Td-tungsten diselenide
functional: DFT (LDA)
energy relative to the trigonal prismatic (2H) structure: 105.2 meV/atom